DFT-PBEsol gives trigonal ScGaN2 (P3m1) (biaxial ε∥ = +1.5%, (11-20) plane) (remark: doubtful) a directionally averaged hole effective mass (harmonic mean) of 2.501 mₑ. MACE-MPA-0 (machine-learned potential) gives Cr2PAs (Pmn21) (+3% uniaxial strain along [010]) an energy relative to the unstrained structure of 6.810 meV per atom and a uniaxial stress (+ tensile, − compressive) of 5.257 GPa. PBE+D3(BJ) predicts that trigonal CdZn3S3Se (P3m1) has an electron effective mass of 0.15 mₑ. DFT-PBE predicts that trigonal PtMoSe2Te2 (P3m1) has an average DOS within approximately ±0.2 eV of the Fermi level of 0.467 states/eV per atom. PBE+U predicts that tetragonal Sr3RuFeO7 (I4mm) has a cell parameter a of 3.909 Å and a c of 21.26 Å. SevenNet-l3i5 (machine-learned potential) gives monoclinic GeCdZn4O6 (Cm) a ΔEf of -1.23 eV per atom. DFT-PBEsol gives orthorhombic TiIr2NbO8 (Imm2) a theoretical density of 8.276 g/cm^3, a mean nearest-neighbour distance of 1.951 Å, a cell parameter a of 6.651 Å, a unit-cell edge length b of 6.740 Å, a c of 5.847 Å and an average distance from the Ti site to its 6 nearest neighbors of 1.976 Å. DFT-PBE predicts that trigonal Ge2As2Te5 (P-3m1) (biaxial ε∥ = -2%, (0001) plane) has a calculated band gap of 0.20 eV. MACE-MPA-0 (machine-learned potential) predicts that trigonal LaCeCu2Sn2 (P-3m1) (biaxial ε∥ = -1.5%, (11-20) plane) has an average volume per atom of 23.9 Å³/atom. GLLB-SC gives hexagonal Rb5AgTe3 (P-62m) (at 4 GPa) an electron effective mass of 0.34 mₑ. rSCAN gives rhombohedral GeSiN2 (R3m) a directionally averaged hole effective mass (harmonic mean) of 0.927 mₑ. DFT (LDA) predicts that MgZn2O3 (Cm) (+1.6% biaxial strain in the (001) plane) has an average volume per atom of 11.6 Å³/atom.